{"compound": "Ba4SrTe5", "space_group": "R-3m", "method": "r²SCAN+rVV10", "remark": "without LO-TO splitting", "highest optical phonon frequency at Γ [cm^-1]": 147}